Formula  Symmetry  System  Method  Remark  Highest optical phonon frequency at Γ [cm-1]
AlB2N2P  No. 119  -  GGA-PBEsol  without LO-TO splitting  937
Sn3S5Se  No. 157  -0.75% (0001) biaxial strain  HSE06+D3(BJ)  without LO-TO splitting  352
Fe4SbAs  No. 74  -  r²SCAN  without LO-TO splitting  302
D019 Fe3Ga  -  [0001] axis strained uniaxially by +0.8%  PET-OMat-S (machine-learned potential)  without LO-TO splitting  282
TaAuNi2  No. 139  -  MACE-MPA-0 (machine-learned potential)  without LO-TO splitting  203
Ca2Co2BSi  Immm  -1% biaxial strain in the (100) plane  r²SCAN  without LO-TO splitting  838
Ti3GeO8  No. 47  -  GGA-PBEsol  without LO-TO splitting  806
Zr2Co  No. 140  -  HSE  without LO-TO splitting  212